The reaction O-Si(OEt)3* + H2O → O-Si(OH)(OEt)2* + EtOH (co-reactant's ligand exchange; following O-H* + Si(OEt)4 → O-Si(OEt)3* + EtOH; the grafted Si is bonded to one O of the surface) on amorphous SiO2 with 4.1 OH per nm² (1.45 nm² cell) was studied in transition-state theory on ωB97M-V//r2SCAN+rVV10 (remark: r2SCAN+rVV10 missed its lab check on barriers; a higher saddle may lie on the way; a lower path may exist; one patch of a glass that a learned potential made), where its common logarithm of the barrier-crossing frequency per free site, in s⁻¹, from the gas at 1 Torr and 100 °C equals -8.7, its common logarithm of the barrier-crossing frequency per free site, in s⁻¹, from the gas at 1 Torr and 200 °C equals -6.7, its common logarithm of the barrier-crossing frequency per free site, in s⁻¹, from the gas at 1 Torr and 300 °C equals -5.3, its common logarithm of the barrier-crossing frequency per free site, in s⁻¹, from the gas at 1 Torr and 400 °C equals -4.4, its log10[k(100 °C)/s⁻¹], starting from the adsorbed state equals -4.0 and its log10[k(200 °C)/s⁻¹], starting from the adsorbed state equals -0.8.
Within transition-state theory on HSE06-D3(BJ)//r2SCAN+rVV10, the etch step Cl2(g) → Cl (on a further Si) + Cl (on a further Si), with the surface's Si-Si and Si-Si parted (the first reaction of Cl2 near the Ge-Si back bond of (*Si)GeCl3) on Si(111), with one H on each top Si atom (1.15 nm² cell) (remark: r2SCAN+rVV10 missed its lab check on barriers; another bond may react more easily; its electronic state is in doubt) is found to have a log10 of the gas-surface reaction rate per open site in s⁻¹ at 1 Torr and 25 °C, gas phase as the initial state of -9.7, a log10 of the gas-surface reaction rate per open site in s⁻¹ at 1 Torr and 250 °C, gas phase as the initial state of -4.6, a log10 of the gas-surface reaction rate per open site in s⁻¹ at 1 Torr and 600 °C, gas phase as the initial state of -1.7, a log10 of the kinetic constant in s⁻¹ for the adsorbed molecule passing over the barrier at 25 °C of -4.1, a log10 of the kinetic constant in s⁻¹ for the adsorbed molecule passing over the barrier at 250 °C of 2.7 and a log10 of the kinetic constant in s⁻¹ for the adsorbed molecule passing over the barrier at 600 °C of 6.4.
Within transition-state theory on r2SCAN+rVV10, the reaction PH3(g) → PH2* + H* (dissociative adsorption) at the two atoms of one dimer (bare Ge and bare Ge) on otherwise H-covered Si(001)-2×1 (2.36 nm² cell) (remark: this method missed its lab check on barriers) is found to have a common logarithm of the barrier-crossing frequency per free site, in s⁻¹, from the gas at 1 Torr and 400 °C of 3.8, a common logarithm of the barrier-crossing frequency per free site, in s⁻¹, from the gas at 1 Torr and 600 °C of 3.5, a common logarithm of the barrier-crossing frequency per free site, in s⁻¹, from the gas at 1 Torr and 800 °C of 3.4, a common logarithm of the barrier-crossing frequency per free site, in s⁻¹, from the gas at 1 Torr and 1000 °C of 3.3, a log10[k(400 °C)/s⁻¹], starting from the adsorbed state of 7.3 and a log10[k(600 °C)/s⁻¹], starting from the adsorbed state of 8.4.
Within transition-state theory on HSE06-D3(BJ)//r2SCAN+rVV10, the reaction GeH4(g) → GeH3* + H* (dissociative adsorption) at the two atoms of one dimer (bare Ge and bare Ge) on clean Ge(001)-(2×1) under −1.5% biaxial strain (in-plane supercell area 2.48 nm²) (remark: r2SCAN+rVV10 missed its lab check on barriers) is found to have a common logarithm of the barrier-crossing frequency per free site, in s⁻¹, from the gas at 1 Torr and 300 °C of 0.5, a common logarithm of the barrier-crossing frequency per free site, in s⁻¹, from the gas at 1 Torr and 400 °C of 0.9, a common logarithm of the barrier-crossing frequency per free site, in s⁻¹, from the gas at 1 Torr and 500 °C of 1.2, a log10[k(300 °C)/s⁻¹], starting from the adsorbed state of 6.0, a log10[k(400 °C)/s⁻¹], starting from the adsorbed state of 7.0 and a log10[k(500 °C)/s⁻¹], starting from the adsorbed state of 7.7.
The reaction N-H* + WF6 → N-WF5* + HF (first ligand exchange) on β-Si3N4(0001) with mixed NH2 (6.0 per nm²) and NH (6.0 per nm²) termination (in-plane supercell area 1.50 nm²) was studied in transition-state theory on rev-vdW-DF2//r2SCAN+rVV10 (remark: r2SCAN+rVV10 missed its lab check on barriers; other bonds change too), where its common logarithm of the barrier-crossing frequency per free site, in s⁻¹, from the gas at 1 Torr and 100 °C equals -1.1, its common logarithm of the barrier-crossing frequency per free site, in s⁻¹, from the gas at 1 Torr and 200 °C equals -0.8, its common logarithm of the barrier-crossing frequency per free site, in s⁻¹, from the gas at 1 Torr and 300 °C equals -0.5, its common logarithm of the barrier-crossing frequency per free site, in s⁻¹, from the gas at 1 Torr and 400 °C equals -0.3, its log10[k(100 °C)/s⁻¹], starting from the adsorbed state equals 1.8 and its log10[k(200 °C)/s⁻¹], starting from the adsorbed state equals 4.2.